First-principles data

Sc₂In₂BN₅ [R3m] was studied in PET-OMat-S (machine-learned potential) (remark: without LO-TO splitting), where its highest Γ-point phonon frequency equals 646 cm^-1. Within DFT (r2SCAN), TaNbAsBi [Pmm2] (remark: without LO-TO splitting) is found to have a highest Γ-point phonon frequency of 249 cm^-1.